glassy SrTiO₃, reaction Ti-O + H2 → Ti-H + H-O of one molecule with one Ti-O bond, at one 1.98 Å bond picked for a low transition state, with the attacked Ti bonded to 5 O, and the leaving O to 3 Ti and 1 Sr at angles of 96°, 107° and 156° to the bond / transition-state theory on r2SCAN+rVV10 (remark: not checked against measurements; a learned potential made the glass; other bonds change too; the search is unsure in glasses with a metal; reducing the cations instead may be far more favourable; the attacked bond doesn't fully break; no tunnelling or back reaction) / log10 of the rate per bond in s⁻¹ (in equilibrium with the gas at 1 bar, 400 °C): 0.6 / log10 of the rate per bond in s⁻¹ (in equilibrium with the gas at 1 bar, 900 °C): 3.1
amorphous silicon nitride with excess silicon and 13 at.% incorporated H (SiN:H, simulated as Si₅₂N₅₆H₁₆), reaction Si-H + NH3 → Si-NH2 + H2 of one molecule with one Si-H bond, at one 1.48 Å bond picked as typical, with the attacked Si bonded to H at 1.48, N at 1.75, N at 1.77 and Si at 2.41 Å, and the leaving H to 1 Si / transition-state theory on r2SCAN+rVV10 (remark: not checked against measurements; the glass is a bond-switching model; other bonds change too; may be several orders of magnitude too high; no tunnelling or back reaction) / log10 of the rate per bond in s⁻¹ (in equilibrium with the gas at 1 bar, 25 °C): -19.7
glassy GeSe₂, reaction Ge-Se + HF → Ge-F + H-Se of one molecule with one Ge-Se bond, at one 2.41 Å bond picked as typical, with the attacked Ge bonded to 4 Se, and the leaving Se to 2 Ge at an angle of 103° to the bond / transition-state theory on r2SCAN+rVV10 (remark: not checked against measurements; a learned potential made the glass; rough, as the saddle's unstable mode wasn't resolved; includes a lasting rearrangement of the glass; a higher saddle may lie on the way; no tunnelling or back reaction) / log10 of the rate per bond in s⁻¹ (in equilibrium with the gas at 1 bar, 400 °C): -1.6 / log10 of the rate per bond in s⁻¹ (in equilibrium with the gas at 1 bar, 900 °C): 1.6
amorphous SiO_x (x = 1.75) in a supercell of composition Si₄₀O₇₀, reaction Si-Si + NH3 → Si-NH2 + H-Si of one molecule with one Si-Si bond, at one 2.31 Å bond picked as typical, with the attacked Si bonded to 3 O and 1 Si, and the leaving Si to 3 O and 1 Si at angles of 104°, 112° and 113° to the bond / transition-state theory on r2SCAN+rVV10 (remark: not checked against measurements; the glass is a bond-switching model; other bonds change too; no tunnelling or back reaction) / log10 of the rate per bond in s⁻¹ (in equilibrium with the gas at 1 bar, 400 °C): -20.0 / log10 of the rate per bond in s⁻¹ (in equilibrium with the gas at 1 bar, 900 °C): -9.3
glassy MgSiO₃, reaction Mg-O + H2 → Mg-H + H-O of one molecule with one Mg-O bond, at one 2.02 Å bond picked for a low product, with the attacked Mg bonded to 5 O, and the leaving O to 1 Si and 2 Mg at angles of 91° and 137° to the bond / transition-state theory on r2SCAN+rVV10 (remark: not checked against measurements; a learned potential made the glass; other bonds change too; the search is unsure in glasses with a metal; counted from a lower form of the glass; no tunnelling or back reaction) / log10 of the rate per bond in s⁻¹ (in equilibrium with the gas at 1 bar, 400 °C): -10.4 / log10 of the rate per bond in s⁻¹ (in equilibrium with the gas at 1 bar, 900 °C): -3.1
glassy La₂Si₂O₇, reaction Si-O + H2 → Si-H + H-O of one molecule with one Si-O bond, at one 1.63 Å bond picked for a low transition state, with the attacked Si bonded to 4 O, and the leaving O to 1 Si and 2 La at angles of 99° and 124° to the bond / transition-state theory on r2SCAN+rVV10 (remark: not checked against measurements; a learned potential made the glass; other bonds change too; the search is unsure in glasses with a metal; the highest of 2 saddles; rough, as the saddle's unstable mode wasn't resolved; includes a lasting rearrangement of the glass; a higher saddle may lie on the way; no tunnelling or back reaction) / log10 of the rate per bond in s⁻¹ (in equilibrium with the gas at 1 bar, 400 °C): -6.1 / log10 of the rate per bond in s⁻¹ (in equilibrium with the gas at 1 bar, 900 °C): -0.7
glassy ZnSnO₃, reaction Zn-O + H2O → Zn-OH + H-O of one molecule with one Zn-O bond, at one 1.99 Å bond picked as typical, with the attacked Zn bonded to 4 O, and the leaving O to 4 Zn at angles of 90°, 109° and 113° to the bond / transition-state theory on r2SCAN+rVV10 (remark: not checked against measurements; a learned potential made the glass; other bonds change too; may be several orders of magnitude too high; the search is unsure in glasses with a metal; rough, as the saddle's unstable mode wasn't resolved; the energy may include a settling of the glass; no tunnelling or back reaction) / log10 of the rate per bond in s⁻¹ (in equilibrium with the gas at 1 bar, 25 °C): -23.6
glassy Nb₂O₅, reaction Nb-O + NH3 → Nb-NH2 + H-O of one molecule with one Nb-O bond, at one 1.86 Å bond picked for a low product, with the attacked Nb bonded to 5 O, and the leaving O to 2 Nb at an angle of 110° to the bond / transition-state theory on r2SCAN+rVV10 (remark: not checked against measurements; a learned potential made the glass; other bonds change too; the search is unsure in glasses with a metal; the attacked bond doesn't fully break; counted from a lower form of the glass; no tunnelling or back reaction) / log10 of the rate per bond in s⁻¹ (in equilibrium with the gas at 1 bar, 400 °C): 3.3 / log10 of the rate per bond in s⁻¹ (in equilibrium with the gas at 1 bar, 900 °C): 3.9
SiO₂ (amorphous, Si:OH = 6:1, model formula Si₃₆O₇₅H₆), reaction Si-OH + CH3OH → Si-OCH3 + H2O of one molecule with one Si-OH bond, at one 1.61 Å bond picked as typical, with the attacked Si bonded to 4 O, and the leaving O to 1 H and 1 Si at an angle of 123° to the bond / transition-state theory on r2SCAN+rVV10 (remark: not checked against measurements; the glass is a bond-switching model; other bonds change too; no tunnelling or back reaction) / log10 of the rate per bond in s⁻¹ (in equilibrium with the gas at 1 bar, 400 °C): -4.0 / log10 of the rate per bond in s⁻¹ (in equilibrium with the gas at 1 bar, 900 °C): -0.6